Calculated properties

Compound, Symmetry, Method, Correction by AFQMC to the cohesive energy [eV per atom]
sinoite (Si₂ON₂), -, AFQMC on cohesion (against r²SCAN), 0.05
SrCu₂S₂, "I4₁/amd, tetragonal", AFQMC on cohesion (against r²SCAN), -0.07
Na₂HgO₂, "I4/mmm, tetragonal", AFQMC on cohesion (against r²SCAN), -0.03
Y2O2(CN2), Immm, AFQMC on cohesion (against r²SCAN), 0.02